Task: estimate the PET-OMat-S (machine-learned potential) result for Tl2In2IClBr2 (space group P4mm, #99).
Answer: formation energy -0.83 eV per atom

Task: estimate the DFT-PBEsol result for ZrTaSiGe (space group Pmm2, #25).
Answer: formation energy -0.41 eV per atom